- KAg₂Te₂ (#11): r2SCAN+rVV10 first-step gravimetric O₂ capacity 0.8 %